Compound, System, Method, Remark, Result
non-crystalline In–Ga–Zn oxide with [In]:[Ga]:[Zn] = 3:2:1, "Zn atom (neighbours O at 1.95, 1.97, 1.98 and 2.03 Å; H at 1.67 Å; nearest metal In at 3.04 Å; 1.67 Å from the defect) at interstitial H (charge 0; as H on metal; nearest metals Zn at 1.7 Å, Zn at 2.3 Å, Ga at 2.9 Å, Ga at 3.2 Å and Ga at 3.3 Å)", r²SCAN, a learned potential made the glass; the structure isn't a minimum in HSE06; the isotropic part lacks core polarization; this form is never the stable one in HSE06, isotropic HFCC of ⁶⁷Zn -25.7 MHz; ⁶⁷Zn hyperfine coupling Axx (smallest-magnitude principal value) 1.3 MHz; intermediate-magnitude principal component of the zinc-67 hyperfine interaction -27.1 MHz; largest-magnitude principal component of the zinc-67 hyperfine interaction -51.3 MHz
unimolecular decomposition of RhOI₂(g) to RhOI(g) and I(g), -, r²SCAN-D4//ωB97X-D3(BJ), not checked against measurements, energy required to break the bond at T = 0 K 2.29 eV